compound & space group & system & method & solar-to-electric conversion efficiency [%] & PV cell open circuit voltage under solar irradiation [V] & short-circuit current per unit incident power under solar illumination [mA/W] & FF (solar illumination) [%] \\
\hline
GaNa$_{3}$As$_{2}$ & #72 & light: sun, lifetime: 1, gap: G0W0, bands: semilocal & a photovoltaic cell's simulation (drift-diffusion, with G0W0's gap and AMSET on r2SCAN's bands) & 15.2 & 0.91 & 213 & 78 \\
GaSc$_{2}$Sr$_{2}$BaLiAs$_{2}$O$_{5}$ & #119 & light: sun, lifetime: 1, gap: G0W0, bands: semilocal & a photovoltaic cell's simulation (drift-diffusion, with G0W0's gap and AMSET on r2SCAN's bands) & 13.7 & 1.32 & 124 & 83 \\
GaInSeS & #160 & light: sun, lifetime: 1, gap: HSE06, bands: semilocal & a photovoltaic cell's simulation (drift-diffusion, with HSE06's gap and AMSET on r2SCAN's bands) & 16.5 & 0.98 & 216 & 78 \\
AlInZnAs$_{2}$Te & #8 & light: sun, lifetime: 1, gap: HSE06, bands: semilocal & a photovoltaic cell's simulation (drift-diffusion, with HSE06's gap and AMSET on r2SCAN's bands) & 18.9 & 0.93 & 251 & 81 \\
Ba3CdZnSc2As2O5 & I-4m2 & light: sun, lifetime: 1, gap: HSE06, bands: semilocal & a photovoltaic cell's simulation (drift-diffusion, with HSE06's gap and AMSET on r2SCAN's bands) & 6.2 & 0.69 & 143 & 64 \\
In$_{2}$ZnP$_{2}$Te & #44 & light: sun, lifetime: 1, gap: HSE06, bands: semilocal & a photovoltaic cell's simulation (drift-diffusion, with HSE06's gap and AMSET on r2SCAN's bands) & 19.3 & 0.83 & 293 & 79 \\